Simulation summary

DFT-PBEsol gives the point defect Sb_Zn (next to 1 Se and 3 Te) in MgZn3Se2Te2 in P3m1 (on 1 of 12 sublattice sites) (remark: doubtful) a net magnetic moment of the simulation cell (spin only) of 0.333 μ_B and a maximum site-projected spin moment of 0.082 μ_B.
DFT (r2SCAN) gives the neutral point defect Mo_V in VMoF6 in R-3 (periodic cell with 32 atoms) (remark: doubtful: two programs disagree under PBEsol) a net magnetic moment of the simulation cell (spin only) of 21 μ_B.
DFT (LDA) gives the point defect Ag_Cd (site 1 of 3) in Mg2Cd3ZnS6 in P3m1 (on 1 of 12 sublattice sites) (remark: doubtful: the moment doesn't fit the electron count, so bands are partly filled on this k-mesh) a net magnetic moment of the simulation cell (spin only) of 0.531 μ_B and a maximum site-projected spin moment of 0.114 μ_B.
DFT (LDA) predicts that the neutral point defect v_O (6-fold site) in Na2ScCrO4 in P2/m (periodic cell with 32 atoms) has a net magnetic moment of the simulation cell (spin only) of 12 μ_B and a maximum site-projected spin moment of 3.336 μ_B.
DFT-PBEsol gives the point defect Mg_Si in α-quartz silicon dioxide in P3221 (on 1 of 9 sublattice sites) a net magnetic moment of the simulation cell (spin only) of 2 μ_B and a maximum site-projected spin moment of 0.357 μ_B.
DFT (LDA) predicts that a neutral H vacancy (site 1 of 4) in KH8N3 in C2221 (48-atom cell) has a net magnetic moment of the simulation cell (spin only) of 1 μ_B and a maximum site-projected spin moment of 0.824 μ_B.
BLYP predicts that the point defect Cd_In (next to 4 As) in In3Ga4P3As4 in R3m (on 1 of 9 sublattice sites) (remark: doubtful) has a net magnetic moment of the simulation cell (spin only) of 0.397 μ_B and a maximum site-projected spin moment of 0.032 μ_B.
DFT-PBEsol gives the point defect Ga_Ni (site 1 of 2) in alpha-nickel molybdate in C2/m (on 1 of 4 sublattice sites) a net magnetic moment of the simulation cell (spin only) of 5 μ_B and a maximum site-projected spin moment of 1.442 μ_B.
DFT-PBEsol gives the point defect Li_Zn in PbCd2ZnSe4 in Cm (on 1 of 4 sublattice sites) (remark: doubtful) a net magnetic moment of the simulation cell (spin only) of 0.212 μ_B and a maximum site-projected spin moment of 0.029 μ_B.
r2SCAN+D3(BJ) predicts that Si substituting for P in MgSnP2O8 in C2/m (1 in 6) has a net magnetic moment of the simulation cell (spin only) of 1 μ_B and a maximum site-projected spin moment of 0.606 μ_B.
optB88-vdW gives the point defect As_Mg in magnesium acetylide in P42/mnm (on 1 of 16 sublattice sites) a net magnetic moment of the simulation cell (spin only) of 1 μ_B and a maximum site-projected spin moment of 0.557 μ_B.
MS-B86bl predicts that P substituting for Te in CdZn2S2Te in Imm2 (1 in 5) has a net magnetic moment of the simulation cell (spin only) of 1 μ_B and a maximum site-projected spin moment of 0.212 μ_B.
DFT (r2SCAN) predicts that the point defect Pb_Sc (site 3 of 3) in Sc3InAl3N7 in Cm (on 1 of 9 sublattice sites) has a net magnetic moment of the simulation cell (spin only) of 1 μ_B and a maximum site-projected spin moment of 0.186 μ_B.
HSE12 predicts that the neutral point defect v_Ba (site 3 of 3) in Ba4SeTe3 in Pmmm (periodic cell with 32 atoms) (remark: doubtful) has a net magnetic moment of the simulation cell (spin only) of 2 μ_B.
r2SCAN+rVV10 gives the neutral point defect Si_i in LaSi2TaO8 in I-4 (periodic cell with 24 atoms) a net magnetic moment of the simulation cell (spin only) of 0.000 μ_B and a maximum site-projected spin moment of 0.498 μ_B.
PBEsol+D3(BJ) gives Ga substituting for Sn in SrIn2SnO6 in R3 (1 in 4) a net magnetic moment of the simulation cell (spin only) of 0.999 μ_B and a maximum site-projected spin moment of 0.160 μ_B.
r2SCAN+rVV10 predicts that the point defect C_O (3-fold site) in M-yttrium tantalate (6.25% C-doped) has a net magnetic moment of the simulation cell (spin only) of 2 μ_B and a maximum site-projected spin moment of 1.047 μ_B.
MGGAC gives the point defect B_Si in Cs2CoSiO4 in Cmc21 (on 1 of 4 sublattice sites) a net magnetic moment of the simulation cell (spin only) of 13 μ_B and a maximum site-projected spin moment of 2.909 μ_B.
mTASK gives the point defect Re_Si in zinc silicate in I-42d (on 1 of 4 sublattice sites) a net magnetic moment of the simulation cell (spin only) of 1 μ_B and a maximum site-projected spin moment of 0.843 μ_B.
r2SCAN+rVV10 gives vanadium incorporated on the Ge sublattice in GeCu2O4 in C2/c (on 1 of 4 sublattice sites) (remark: doubtful) a net magnetic moment of the simulation cell (spin only) of 0.000 μ_B and a maximum site-projected spin moment of 0.633 μ_B.
r2SCAN+D3(BJ) predicts that the point defect Hg_Al in AlSCl in P21/m (on 1 of 8 sublattice sites) has a net magnetic moment of the simulation cell (spin only) of 1 μ_B and a maximum site-projected spin moment of 0.499 μ_B.
r2SCAN+D4 gives the point defect Sb_Se (site 2 of 5) in Cd2Hg8S5Se5 in Cm (10% Sb-doped) (remark: doubtful) a net magnetic moment of the simulation cell (spin only) of 0.087 μ_B and a maximum site-projected spin moment of 0.026 μ_B.
r2SCAN+D3(BJ)-ATM gives Re substituting for Zn in chalcopyrite ZnSnP2 in I-42d (1 in 8) (remark: doubtful: the moment doesn't fit the electron count, so bands are partly filled on this k-mesh) a net magnetic moment of the simulation cell (spin only) of 0.852 μ_B and a maximum site-projected spin moment of 0.202 μ_B.
DFT (r2SCAN) predicts that the point defect Nb_Sb in copper(I) hexafluoroantimonate in Fm-3m (on 1 of 4 sublattice sites) has a net magnetic moment of the simulation cell (spin only) of 0.000 μ_B and a maximum site-projected spin moment of 0.000 μ_B.
DFT-PBEsol gives Ti substituting for In in InGaAl2O6 in R-3 (1 in 4) a net magnetic moment of the simulation cell (spin only) of 0.926 μ_B and a maximum site-projected spin moment of 0.689 μ_B.
MS0 gives the point defect Zr_Bi (site 3 of 3) in Bi3InTe6 in Cm (on 1 of 9 sublattice sites) (remark: doubtful) a net magnetic moment of the simulation cell (spin only) of 0.953 μ_B.
DFT (r2SCAN) predicts that the neutral point defect H_i in KNa2YI6 in R3 (periodic cell with 30 atoms) has a net magnetic moment of the simulation cell (spin only) of 1 μ_B and a maximum site-projected spin moment of 0.221 μ_B.
PBEsol+SOC predicts that the neutral point defect Cu_Al in CuInAl4O8 in F-43m (periodic cell with 56 atoms) has a net magnetic moment of the simulation cell (spin only) of 1.949 μ_B, a maximum site-projected spin moment of 0.508 μ_B and a maximum absolute local orbital moment of 0.094 μ_B.
TASK gives the point defect C_N (5-fold site) in Ca3MnN3 in Cmcm (on 1 of 12 sublattice sites) a net magnetic moment of the simulation cell (spin only) of 1 μ_B and a maximum site-projected spin moment of 2.143 μ_B.
r2SCAN+rVV10 predicts that Pb substituting for Al in Na3AlF6 in P21/c (1 in 4) has a net magnetic moment of the simulation cell (spin only) of 1 μ_B and a maximum site-projected spin moment of 0.235 μ_B.
r2SCAN+rVV10 predicts that a neutral O vacancy (3-fold site) in MgCoCuO4 in Imma (28-atom cell) has a net magnetic moment of the simulation cell (spin only) of 9.917 μ_B and a maximum site-projected spin moment of 1.661 μ_B.
rVV10 predicts that the neutral point defect Va_Te (site 2 of 8) in W2MoVTe8 in P3m1 (periodic cell with 36 atoms) has a net magnetic moment of the simulation cell (spin only) of 4.999 μ_B and a maximum site-projected spin moment of 1.752 μ_B.